First-principles data

Within DFT (PBEsol), La6SbPSe4 [C2/m] is found to have a compression modulus of 72 GPa.
Within rVV10, PtSnZrSe6 [Cm] is found to have a G_Hill of 19.40 GPa, a VRH-averaged elastic modulus E of 49.57 GPa, a Hill-averaged Poisson ratio of 0.278 and a harmonic average of the effective mass of holes over crystal directions of 0.324 m_e.
Within DFT (PBEsol), B5P3AsSb [R3m] is found to have a cell volume per atom of 13.1 Å³/atom.
I4Br3F [Imm2] was studied in r²SCAN+D3(BJ), where its harmonic average of the effective mass of holes over crystal directions equals 2.430 m_e, its Γ-point frequency of the computational cell's topmost phonon branch equals 291.1 1/cm and its mixing energy relative to IBr and IF in the Cmcm structure equals -1.581 meV/atom.
Within DFT (LDA), LaSb2O4I [P4/mmm] is found to have an electron effective mass m* of 0.18 m_e.
Within PBEsol+DMFT, PtPdTe2 [C2/m] is found to have a max. long-lived d moment (PM state) of 0.018 μB, a largest unscreened (instantaneous) d-shell local moment of 0.702 μB and a m*/m_band of 1.010.
Within DFT (PBEsol), WLaF6 [Fm-3m] is found to have a Hill-averaged Poisson ratio of 0.383.
Ca2Sr2IBr7 [Cm] was studied in rVV10, where its calculated band gap equals 3.73 eV.